{"compound": "Al(C2H5)Cl2 adsorbed on Al-terminated NiAl(100)", "method": "detailed balance with unit sticking on rev-vdW-DF2", "remark": "this method missed its lab check on binding energies", "log10 of the desorption rate constant in s⁻¹ at 200 °C": -9.6, "log10 of the desorption rate constant in s⁻¹ at 300 °C": -4.9, "log10 of the desorption rate constant in s⁻¹ at 400 °C": -1.6}
{"compound": "AlH(CH3)Cl on Al/Ru-terminated RuAl(110)", "method": "detailed balance with unit sticking on rev-vdW-DF2", "remark": "this method missed its lab check on binding energies", "log10 of the desorption rate constant in s⁻¹ at 200 °C": -13.2, "log10 of the desorption rate constant in s⁻¹ at 300 °C": -7.9, "log10 of the desorption rate constant in s⁻¹ at 400 °C": -4.3}
{"compound": "adsorbed CH2CHNCH2 on Al-terminated Ni2Al3(10-11)", "method": "detailed balance with unit sticking on rev-vdW-DF2", "remark": "this method missed its lab check on binding energies", "log10 of the desorption rate constant in s⁻¹ at 200 °C": -14.9, "log10 of the desorption rate constant in s⁻¹ at 300 °C": -9.0, "log10 of the desorption rate constant in s⁻¹ at 400 °C": -4.9}
{"compound": "CH4 on Rh(100)", "method": "detailed balance with unit sticking on r2SCAN+rVV10//rev-vdW-DF2", "remark": "the same calculation in rev-vdW-DF2 missed its lab check on binding energies", "log10 of the desorption rate constant in s⁻¹ at 200 °C": 10.3, "log10 of the desorption rate constant in s⁻¹ at 300 °C": 10.5, "log10 of the desorption rate constant in s⁻¹ at 400 °C": 10.7}
{"compound": "CH3Br on Al-terminated D0₂₃-ZrAl3(110)", "method": "detailed balance with unit sticking on r2SCAN+rVV10//rev-vdW-DF2", "remark": "the same calculation in rev-vdW-DF2 missed its lab check on binding energies", "log10 of the desorption rate constant in s⁻¹ at 200 °C": 10.6, "log10 of the desorption rate constant in s⁻¹ at 300 °C": 11.2, "log10 of the desorption rate constant in s⁻¹ at 400 °C": 11.6}
{"compound": "SiCl3F on Co/Si-terminated CoSi2(110)", "method": "detailed balance with unit sticking on rev-vdW-DF2", "remark": "this method missed its lab check on binding energies", "log10 of the desorption rate constant in s⁻¹ at 200 °C": 12.4, "log10 of the desorption rate constant in s⁻¹ at 300 °C": 12.9, "log10 of the desorption rate constant in s⁻¹ at 400 °C": 13.3}
{"compound": "Al(C2H5)I2 adsorbed on Al/Cu-terminated η2-CuAl(001) (axes b < c < a)", "method": "detailed balance with unit sticking on r2SCAN+rVV10//rev-vdW-DF2", "remark": "the same calculation in rev-vdW-DF2 missed its lab check on binding energies", "log10 of the desorption rate constant in s⁻¹ at 200 °C": -7.3, "log10 of the desorption rate constant in s⁻¹ at 300 °C": -2.9, "log10 of the desorption rate constant in s⁻¹ at 400 °C": 0.1}
{"compound": "Ni(EtCp)2 adsorbed on Ni/Si-terminated NiSi(010) (axes b < a < c)", "method": "detailed balance with unit sticking on rev-vdW-DF2", "remark": "this method missed its lab check on binding energies", "log10 of the desorption rate constant in s⁻¹ at 200 °C": -4.3, "log10 of the desorption rate constant in s⁻¹ at 300 °C": 0.0, "log10 of the desorption rate constant in s⁻¹ at 400 °C": 3.1}
{"compound": "N(CH3)3 on the (101) face of Al/Cu-terminated θ-CuAl2", "method": "detailed balance with unit sticking on r2SCAN+rVV10//rev-vdW-DF2", "remark": "the same calculation in rev-vdW-DF2 missed its lab check on binding energies", "log10 of the desorption rate constant in s⁻¹ at 200 °C": 4.3, "log10 of the desorption rate constant in s⁻¹ at 300 °C": 6.3, "log10 of the desorption rate constant in s⁻¹ at 400 °C": 7.8}